Calculated properties

HSE06 predicts that a silicon substitutional in a sheet of carbon (C) (Si doping level: 5.56%) (remark: doubtful: the k-mesh, or the interpolation on it, may be too coarse) has an electron affinity of 4.14 eV.